DFT results

Ca24PdSn3O32 in Amm2, (011) surface | r2SCAN (remark: may be polar) | surface energy 0.79 J/m²